Simulation summary

Task: estimate the LDA result for an ultrathin sheet of CdNiTiTe4 [R3m] (1-layer).
Answer: cleaving energy 0.29 J/m2

Q: What does r2SCAN give for a thin film exposing the (10-10) face of CdO (thickness of about 12 Å, with substitution of the outermost Cd by Cu)?
A: The magnetic moment per atom is 0.12 μB/atom.

Q: What does PW91 give for a (11-20)-oriented surface of MgHgS2 [R3m] (t_film = 8.3 Å) (remark: doubtful: it includes the strain energy of another functional's geometry)?
A: The surface energy per unit area is 0.35 J/m2.

Q: What does WC give for a (110)-oriented surface of TiRuTe [F-43m] (t_film = 8.6 Å)?
A: The CBM depth below vacuum is 3.83 eV.

Task: estimate the r2SCAN result for P substituting for C (site 2 of 7) in HfTa4Nb2C7 [R3m] (4.76% P).
Answer: average DOS within approximately ±0.4 eV of the Fermi level 0.297 states/eV per atom

Task: estimate the PBE result for a (010)-oriented surface of CaCdZn [Ima2] (t_film = 16.0 Å).
Answer: surface energy per unit area 0.79 J/m2

Q: What does PBEsol give for CoIr2Al3 [P-3m1]?
A: The bulk modulus is 228 GPa.

Q: What does vdW-DF-C09 give for B replacing Si in low cristobalite (SiO2) (12.5% B-doped)?
A: The total magnetization of the cell is 1 Bohr magnetons and the maximum local spin moment is 0.210 Bohr magnetons.

Task: estimate the LDA result for the (100) surface of TaW [Cmmm] (9.6 Å film).
Answer: surface energy per unit area 3.94 J/m2

Task: estimate the MACE-MPA-0 (machine-learned potential) result for ZrPbSi3Ge5 [Imm2] (remark: doubtful: the cell and its end members may not have kept one structure).
Answer: ΔE_mix vs. I-4m2 Pb2Si3Ge5 and I-4m2 Zr2Si3Ge5 4.290 meV atom⁻¹

Q: What does PBEsol give for a (11-20)-oriented surface of TiCuAl3 [P3m1] (t_film = 6.2 Å)?
A: The surface energy per unit area is 1.46 J/m2.

Task: estimate the PBEsol result for Cu2InScO4 [P-3m1].
Answer: lattice parameter along the a axis 3.256 angstrom and c lattice constant 11.44 angstrom

Task: estimate the HSE06@PBE result for a (110)-oriented surface of zinc blende ZnSe (t_film = 10.0 Å).
Answer: theoretical minimum direct band gap 2.756 eV
Measurements on ZnSe (F-43m) find a band gap of 2.7 eV (p-type).

Q: What does PBE give for Zr2AlP [Pmn21]?
A: The atomic volume is 18.1 Å³/atom.

Task: estimate the PBE result for a (110)-oriented surface of rock salt SrS (t_film = 16.9 Å).
Answer: surface energy per unit area 0.82 J/m2

Task: estimate the r2SCAN result for an ultrathin sheet of Hf2ZrSe3S2Te.
Answer: ionization energy 5.45 eV